Compound & Symmetry & Theory & net magnetization [μ_B/atom] \\
\hline
Ba2VSi2O8 & P4bm & r2SCAN+U & 0.00 \\